vapor-phase conversion of WH(O)2Cl and SiH4 into WH2(O)2 and SiH3Cl by exchange of ligands
functional: CCSD(T)//ωB97X-D3(BJ)
remark: not checked against measurements; its basis overbinds saddles with such heavy atoms, so the barrier is probably too low
enthalpy barrier at 298 K with respect to the free reactants on the singlet potential energy surface: 99.0 kJ/mol

gas-phase protolysis Nb(N(CH3)2)5 + H2O2 → Nb(N(CH3)2)4(OOH) + HN(CH3)2
functional: ωB97M-V//ωB97X-D3(BJ)
remark: this method missed its lab check on activation energies; part of the path wasn't followed, so the barrier may be higher
enthalpy barrier at 298 K with respect to the free reactants on the singlet potential energy surface: -33.6 kJ/mol